1. Nb2RuIrAu2 (space group No. 10): DFT-PBEsol magnetization M 0.00 μB per atom